Simulation summary

HCHO(a) → CH2(a) + O(a) on HfN(100)-Hf/N / harmonic transition-state theory on r²SCAN+rVV10//rev-vdW-DF2 (remark: the same calculation in rev-vdW-DF2 missed its lab check on barriers) / 200 °C forward rate constant, log10(k/s⁻¹): 2.6 / 300 °C forward rate constant, log10(k/s⁻¹): 4.5 / 400 °C forward rate constant, log10(k/s⁻¹): 5.8 / base-10 logarithm of the per-site reverse rate constant in s⁻¹ at 300 °C and unit coverages: 0.9 / log10 of the reactive sticking coefficient at 300 °C: 0.0
bixbyite In2O3, molybdenum atom occupying an indium lattice site (Mo_{In}), charge +2, spin 1/2, on the In site with 6 O at a mean 2.19 Å, about C2 symmetry, nucleus: In with 6 O at 2.16 to 2.31 Å, 3.82 Å from the atom with the most spin, mean of 2 alike / hybrid DFT (HSE06) (remark: rough, as it's sensitive to the k-mesh; the isotropic part lacks core polarization) / isotropic hyperfine coupling constant a_iso for ¹¹⁵In: 8.49 MHz / axial hyperfine parameter b for indium-115 (with A∥ = a + 2b): 0.65 MHz
Y-doped InP (F-43m, 6.1×10²⁰ cm⁻³, 3.12% of In sites substituted), periodic array of neutral dopants, at the undoped r2SCAN+rVV10 lattice, no spin-orbit coupling / HSE06 on r²SCAN geometries (remark: not checked against measurements) / zone-folding-corrected conduction-band group velocity relative to the undoped band's, at the Fermi level that one electron per dopant would give: 0.93 / spectral weight of the unfolded conduction band at the level corresponding to one electron per dopant: 91 % / Y character of the conduction band at the Fermi level corresponding to one electron per dopant: 2.8 % / pre-doping CB weight on the replaced atom at EF for 1 e⁻ per dopant: 1.8 %
rs-AlN with 8.33 cation% Mg and 8.33 cation% Sn, stress-free, one quasi-random Al40Mg4Sn4N48 cell / r²SCAN+rVV10 / average effective coordination number of N: 5.9 / average bond length lav of N: 2.050 Å
solution-phase equilibrium [Hg(C2H8N2)(H2O)4]²⁺ ⇌ [Hg(C2H8N2)(OH)]⁺ + H⁺ + 3 H2O (solvent: water), ligand, in any protonation state: ethylenediamine / ωB97M-V/SMD//B3LYP-D4 with 12 explicit outer waters (remark: this method missed its lab check; the method's mean absolute error on like measurements is 1.6 log units) / acid dissociation exponent at 25 °C: 4.9 / standard-state reaction Gibbs free energy (25 °C): 28.0 kJ/mol
AbBcBbA BcCaCcB to AbBcBbA CaAbAaC sliding transition of a parallel WSi2N4 bilayer, at -2% biaxial strain, sites lettered from the bottom, anions in capitals / DFT (LDA) (remark: the same calculation in r2SCAN+rVV10 missed its lab check) / shear soliton width (Frenkel-Kontorova model): 8.86 nm
C_O near the a-HfO2/a-InGaZnO4 interface, 0.9 Å into the amorphous InGaZnO4 from interface 1 / hybrid DFT (HSE06) (remark: one site in one model; the glass itself may hold the carrier; includes a wider rearrangement of the stack; its depth differs with its charge; this method missed its lab check) / E(+6/+4) − EV, with EV of amorphous InGaZnO4: 1.70 eV
ligand redistribution VOCl3(g) + SiH2Cl2(g) → VH(O)Cl2(g) + SiHCl3(g) / ωB97X-D3(BJ) / activation entropy ΔS‡ at 298 K and 1 bar for the singlet pathway from isolated reactants: -176.3 J/(mol K) / zero-point vibrational energy contribution to the enthalpy of activation from separated reactants along the singlet path: 4.5 kJ/mol
the reaction SiH3I* → SiH2I* + H* on Si-terminated Mo5Si3(110) / harmonic transition-state theory on r²SCAN+rVV10//rev-vdW-DF2 (remark: the same calculation in rev-vdW-DF2 missed its lab check on barriers; it probably has a faster way to split; no saddle, as the path falls straight to the products) / 200 °C forward rate constant, log10(k/s⁻¹): 10.9 / 300 °C forward rate constant, log10(k/s⁻¹): 11.2 / 400 °C forward rate constant, log10(k/s⁻¹): 11.5 / base-10 logarithm of the per-site reverse rate constant in s⁻¹ at 300 °C and unit coverages: 4.7 / log10 of the reactive sticking coefficient at 300 °C: 0.0
NbSi2 (P6222), H trapped at a vacancy of Si, H next to 1 Si and 1 Nb / DFT (r2SCAN) (remark: not checked against measurements) / Eb of interstitial H to the vacancy (no ZPE, Eb > 0 for attraction): 0.87 eV / vacancy trapping energy of interstitial hydrogen with zero-point correction (positive when trapping is favorable): 0.88 eV
rutile TiO2 with 1 Zn for Ti and 1 W for Ti in 16 formula units, lowest arrangement found, stress-free, space group Fmm2 / r²SCAN+rVV10 (remark: not checked against measurements) / effective CN of W atoms: 5.9 / maximum displacement of tungsten atoms from their ideal sites: 0.03 Å / mean distance between zinc and its coordinating neighbours: 2.054 Å / minimum bond length around Zn: 2.019 Å / effective CN of Zn atoms: 5.9 / maximum displacement of zinc atoms from their ideal sites: 0.02 Å
polar orthorhombic (Pca21) Hf0.75Zr0.25O2 with Sc on 6.25% of the cation sites and compensating vacancies on 1.56% of the O sites, stress-free, one quasi-random Hf23Zr7Sc2O63 cell, uniform polarization reversal with the polar and spacer layers swapping roles / HSE06 on r²SCAN+rVV10 geometries (remark: not checked against measurements; may be too low, as this method's own top may lie elsewhere; another path to the same state is lower) / barrier height for polarization switching: 58.2 meV per formula unit
the gas-phase dissociative ionization e⁻ + Zr(GeH3)(NMe2)3 → Zr(NMe2)3⁺ + GeH3 + 2 e⁻ / PBE0-D3(BJ)//ωB97X-D3(BJ) (remark: not checked against measurements) / thermochemical onset at 0 K: 8.02 eV
2H-WSe2 (P63/mmc), Mo on W's site next to P on Se's site, 2H polytype, at the measured lattice, charge -1, Cs symmetry, local vibrational mode: the highest of 4 / DFT (r2SCAN) / harmonic frequency: 388 cm-1
gaseous IrMe(CO)4, name: tetracarbonyl(methyl)iridium / binary-encounter-Bethe (BEB) theory on G0W0 levels//ωB97X-D3(BJ) (remark: not checked against measurements) / total electron ionization cross section at 70 eV: 21.1 Å² / total electron ionization cross section at 100 eV: 21.1 Å² / total electron ionization cross section at 200 eV: 17.6 Å² / total electron ionization cross section at 500 eV: 10.8 Å² / total electron ionization cross section at 1000 eV: 6.63 Å²
GaN, phosphorus–fluorine complex (P_{N}–F_{N}), charge +1, spin 1/2, about C1 symmetry, nucleus: P with 4 Ga at 2.22 to 2.25 Å, part of the defect, 2.23 Å from the atom with the most spin / r²SCAN on HSE06 geometries (remark: this charge is never the stable one) / Voronoi spin population of the atom: 0.026 electrons
first transition state in the aqueous oxidation of the Si-Si bond of SiF2-Si on an edge of a ten-atom cage cut from silicon and capped with H, as on a (100) face (a cluster model of silicon) by peracetic acid with HF, 3 further explicit waters, etchant at 1 mol/L, its parts already together, multistep oxidation; at this point: Si-O forms and H transfer / ωB97M-V/SMD//B3LYP-D4 / Wiberg bond index of the Si–Si bond to the leaving group: 0.90 / intrinsic atomic orbital (IAO) charge on the Si center: 1.19 e / q_IAO(leaving Si): -0.03 e / Wiberg bond index (WBI) for the incipient Si–O bond: 0.28
orthorhombic SrBi2Ta2O9 (#36), iridium atom occupying a strontium lattice site (Ir_{Sr}) / r²SCAN with HSE06 band edges (remark: a further charge may be stable) / maximum stable charge state, q_max: 3 e / q_min (lowest stable charge state): -1 e
vapor-phase conversion of RhCl(CO)2 into RhH(PH2)Cl(CO)2 via PH3 oxidative addition / transition-state theory with Eckart tunneling on PBE0-D3(BJ)//ωB97X-D3(BJ) (remark: the same calculation in ωB97M-V missed its lab check on rates; overstated, as the saddle lies below the reactants; may be far slower at low pressure; the pair may be trapped as a complex) / log₁₀ of the rate coefficient in cm³ molecule⁻¹ s⁻¹ at 100 °C in the high-pressure limit: -9.4 / log₁₀ of the rate coefficient in cm³ molecule⁻¹ s⁻¹ at 200 °C in the high-pressure limit: -9.7 / log₁₀ of the rate coefficient in cm³ molecule⁻¹ s⁻¹ at 300 °C in the high-pressure limit: -10.2 / log₁₀ of the rate coefficient in cm³ molecule⁻¹ s⁻¹ at 400 °C in the high-pressure limit: -10.6
Mo(EtBz)2/O3 thermal ALD process for Mo on Mo(321), doses: 10 Pa for 2 s then 100 Pa for 10 s, with 5 s purges, PhEt: ethylbenzene / a mean-field microkinetic model on r²SCAN+rVV10//rev-vdW-DF2 (worse than guessing on published processes) (remark: this model missed its lab check; the growth of metal is probably false, as such processes give oxides; every site acts as a step edge in the model; the precursor already loosens a ligand as it lands; the model has no sink for the precursor's carbon, so any that stays limits growth; saturation is unsure, as dense layers rebuild the surface; self-limited growth, with solid MoO2 favoured) / net Mo gain per ALD cycle at a substrate temperature of 400 °C: 1.8 atoms/nm²
tetragonal HfSiO4 (#141), vacancy–lanthanum complex (Va_{O}–La_{Hf}), charge +1, atom: O with 2 Si at 1.66 to 1.75 Å and 1 Hf at 2.30 Å, 4.2 Å from the defect / PBEsol ΔSCF on r²SCAN geometries (remark: such values missed their lab check) / EB(O 1s) − EB(O 1s, perfect crystal): 1.51 eV
bare θ-TaN(0001), ending in Ta, C atom (in C4H12NSi; bonded to 3 H and N; C-N 1.47 Å) of reacted SiMe2(NMe2)2 (split into C4H12NSi (on Ta) and C2H6N (on Ta)), coverage 1.12 per nm² / r²SCAN on r²SCAN+rVV10 geometries (remark: the surface is metastable, as it has a lower form; other products may be lower) / ground-state Bader charge of C: 0.27 e / atoms-in-molecules (AIM) charge on C with the core vacancy present and its charge counted: -0.81 e / change in adsorbate Bader electron population from the ground state to the core-hole state (overestimates electron transfer): 0.61
orthorhombic MoN (#62), chlorine trapped by the nitrogen vacancy, Cl next to 6 Mo and 7 N, including the vacancy's formation, Cl taken from Cl2 gas, removed N referred to the pure element / RPBE on rescaled r²SCAN geometries (remark: not checked against measurements; the defect's cell may have distorted, which slightly raises its energy) / solution energy without ZPE correction: 3.82 eV / ZPE-corrected solution energy (ZPE from r2SCAN): 3.87 eV
H loss from cyclo[C(CO)CHCHCHCH]* to the surface, giving cyclo[C(CO)CCHCHCH]* + H*, on Pt(111) / harmonic transition-state theory on optB88-vdW//rev-vdW-DF2 (remark: the same calculation in rev-vdW-DF2 missed its lab check on barriers) / 200 °C forward rate constant, log10(k/s⁻¹): 0.7 / 300 °C forward rate constant, log10(k/s⁻¹): 3.1 / 400 °C forward rate constant, log10(k/s⁻¹): 4.7 / base-10 logarithm of the per-site reverse rate constant in s⁻¹ at 300 °C and unit coverages: 6.8 / log10 of the reactive sticking coefficient at 300 °C: 0.0
sixfold-coordinated site on GaF3(01-12), reaction Ga(NMe2)3* → Ga vacancy + Ga(NMe2)3(g) at a top Ga atom (originally bonded to 6 F), 2.01 nm² cell / RPBE//r²SCAN+rVV10 (remark: not checked against measurements; a state may be metastable) / etch product desorption energy: 1.51 eV
reaction HfCpCl2* → HfCpCl* + Cl* on Si-terminated HfSi(210) (axes b < c < a) / optB88-vdW//rev-vdW-DF2 (remark: the same calculation in rev-vdW-DF2 missed its lab check) / activation energy from the adsorbed reactant: 0.66 eV
Ce-doped In2O3 (Ia-3, 6.25% of In sites substituted, 1.9×10²¹ cm⁻³), periodic array of neutral dopants, site beside 6 O, at the undoped r2SCAN lattice, site symmetry 2, no spin-orbit coupling / HSE06 on r²SCAN geometries (remark: not checked against measurements; another form is close in energy, and other methods may prefer it; dopant states pin the Fermi level, so the carrier count is an estimate) / Fermi energy referenced to the CBM (RBA, dopant-free host, same electron density): 0.642 eV / D(EF) for rigid bands of the pure host at matched electron density: 8.3e+20 per eV per cm³
c-BN, hydrogen–hydrogen complex (H_{i}–H_{i}), charge 0, C3v symmetry, local vibrational mode: the highest of 3, mainly a stretch of N-H / PBEsol at r²SCAN's lattice / harmonic frequency: 3712 cm-1
Al diffusion along the coincidence-site-lattice interface between Cu(111) and Mo(110), matched at 10:8 surface cells, rotated by 5.3°, Mo strained by 0.3% and -1.7% / DFT (r2SCAN) (remark: this method missed its lab check; an idealized interface) / Arrhenius activation energy for diffusion along [-101], including any point-defect formation term: 1.83 eV / Arrhenius activation energy for diffusion along [1-21], including any point-defect formation term: 1.78 eV / minimum activation energy over directions, referenced to bulk diffusion: -0.10 eV / lowest grain-boundary diffusion activation energy relative to bulk, including the segregation energy: -0.33 eV
gaseous Ir(C2H4)CpCl2 / ωB97X-D3(BJ) / permanent dipole moment: 7.76 D
NH3* → NH2* + H* on acac-precovered Ru(10-15) (1.8 acac/nm²), 1.69 nm² cell, acac: acetylacetonate / optB88-vdW//rev-vdW-DF2 (remark: the same calculation in rev-vdW-DF2 missed its lab check on clean surfaces' barriers; any barrier to entering the layer is left out) / apparent activation energy relative to the gas-phase reactant: -0.38 eV
TiI4(ads) → TiI3(ads) + I(ads) on Al3Ti(110) (Al termination, Ti precoverage 17.9 nm⁻²), 1.4 nm² cell / optB88-vdW//rev-vdW-DF2 (remark: the same calculation in rev-vdW-DF2 missed its lab check on clean surfaces' barriers; the program warned about an electronic state; it may split as it lands) / activation energy from the adsorbed reactant: 0.02 eV